Computed values

1. Nb3Al2C (P4132), F substituting for C, 1 in 4: r2SCAN meta-GGA substitution energy -0.63 eV